Crystal & System & Functional & Remark & Distance from Cd to its nearest neighbor [Å] \\
\hline
Cd atom inserted into amorphous Si3N4 & for q = +1, averaged over cells with only the lowest-energy site of each counted & DFT-r2SCAN & this method missed its lab check; a learned potential made the glass; the guest binds to a flaw of the glass in some cells; charge or spin leaves the guest in some cells & 2.22 \\